Calculated properties

| Crystal | Space group | System | Theory | Remark | Result | experimental value |
|---|---|---|---|---|---|---|
| Cu2GaAlS4 | I-42m | - | r²SCAN+D3(BJ)-ATM | - | lowest Γ-point phonon frequency excluding acoustic modes (imaginary reported as negative) 92.62 cm^-1; average ε_∞ 6.578; long-wavelength refractive index n_∞ averaged over polarisation directions 2.565 | - |
| 2H-WS2 | P63/mmc | uniaxial strain ε = +0.75% along [11-20] | r²SCAN+D3(BJ) | - | lattice parameter c 12.38 Å; density 7.604 g cm⁻³; nearest-neighbor distance averaged over all atoms 2.403 Å; shortest bond length from S to its first coordination sphere 2.403 Å; longest S–X distance (X = first-shell neighbor) 2.409 Å; mean strain normal to the load axis -0.137 % | unstrained WS2 (2H, P63/mmc): a = 3.153, c = 12.323 Å, density 7.732 g/cm³ (calculated from X-ray cell) |
| MgZrIrIn | F-43m | - | SCAN | - | formation energy from the elements -0.67 eV per atom | - |
| TiSeTe | P-3m1 | - | BEEF-vdW | without LO-TO splitting | top zone-centre optical mode 280 cm^-1 | - |
| BaSr2CdTe4 | P2/m | - | rMS-RPBEl | - | computed E_gap 0.96 eV | - |
| ordered MgGe0.5Sn0.5 | I4/mmm | - | optB86b-vdW | - | computed E_gap 0.00 eV | - |
| Au2AlGaS4 | I-4 | - | r2SCAN meta-GGA | - | formation energy from the elements -0.60 eV per atom | - |
| Ba4Te3O | Pm-3m | - | DFT (PBEsol) | - | bulk modulus 35 GPa | - |
| NbAu3 | P63/mmc | with the lattice vectors of NbPd3 | HSE06 hybrid DFT | - | DOS within ~0.2 eV of E_F 0.716 states/eV per atom | - |
| MnGaGe | P4/nmm | - | vdW-DF | - | V/N 16.7 Å^3/atom | - |
| ZnTi5 | P-6m2 | - | PET-MAD-S 1.6 (machine-learned potential) | - | bulk modulus 94 GPa | - |
| BaFeO3 | Pm-3m | - | PBEsol+SOC | - | DOS within ~0.2 eV of E_F 0.232 states/eV per atom; maximum spin magnetic moment on a single atom 2.791 Bohr magnetons; largest magnitude of the atomic orbital moment μ_L 0.027 Bohr magnetons | - |